Simulation summary

Q: What does DFT (r2SCAN) give for a Zn–H defect pair (Zn_{Si}–H_{i}) in diamond cubic Si [Fd-3m, no. 227] (charge 0, C1 but nearly Cs symmetry, atom: the defect's H, with 1 Si and 1 Zn as neighbours)?
A: The ΔZPE (H − D, harmonic approximation) is 54 meV.